DFT results

| Formula | Symmetry | Case | Functional | Remark | Conduction band minimum below the vacuum level [eV] |
|---|---|---|---|---|---|
| GaN | - | (110) film, about 11 Å thick, with B for the outermost Ga | PBE+D4 | - | 4.9 |
| monoclinic In2Ge2O7 (110) surface | - | d_slab = 10.6 Å | DFT (PBE) | - | 5.9 |
| 4H-SiC (10-10) surface | - | 10.7-Å-thick slab passivated with hydrogen | r2SCAN+rVV10 | - | 2.3 |
| In3Ga3Se5Te | Cm | atomically thin sheet, number of layers: 1 | r2SCAN+D3(BJ) | doubtful | 3.8 |